DFT results

r2SCAN+rVV10 predicts that polar orthorhombic (Pca21) ZrO2 with Ca on 3.12% of the cation sites and compensating vacancies on 1.56% of the O sites ((111) film at +2% biaxial strain, one quasi-random Zr31CaO63 cell) has a mean Bader net atomic charge on calcium of 1.58 e, a mean Bader net atomic charge on zirconium of 2.69 e and a mean Bader net atomic charge on oxygen of -1.35 e.